Computed values

1. GaAsSb (Sb fraction 0.3125)/InAlAs (In fraction 0.625) heterojunction on InP(001): HSE06 + spin-orbit coupling conduction band lineup (In0.625Al0.375As measured from GaAs0.6875Sb0.3125) 0.034 eV, valence band lineup (GaAs0.6875Sb0.3125 measured from In0.625Al0.375As) 0.486 eV, computed energy gap of GaAs0.6875Sb0.3125 0.628 eV, computed energy gap of In0.625Al0.375As 1.149 eV
2. InAs/In0.125Ga0.875P0.125Sb0.875 heterojunction on GaSb(001): HSE06 + spin-orbit coupling conduction band lineup (In0.125Ga0.875P0.125Sb0.875 measured from InAs) 0.746 eV, valence band lineup (InAs measured from In0.125Ga0.875P0.125Sb0.875) -0.544 eV, computed energy gap of InAs 0.263 eV, computed energy gap of In0.125Ga0.875P0.125Sb0.875 0.464 eV